{"compound": "PdCu2Ag", "space_group": "P4/mmm", "method": "DFT-r2SCAN", "cell volume per atom [A^3/atom]": 13.8}
{"compound": "MnNbRhTi", "space_group": "P4mm", "method": "DFT-r2SCAN", "unscreened Drude ħω_p [eV]": 3.26, "smallest principal Drude plasma energy ħω_p [eV]": 1.13, "ħω of the lowest plasmon [eV]": 11.83, "localised surface plasmon Q factor (−ε_1/ε_2) for 633 nm light": 0.07, "percentage of solar radiation absorbed by an opaque slab [%]": 38, "T_vis of a 10 nm film [%]": 18}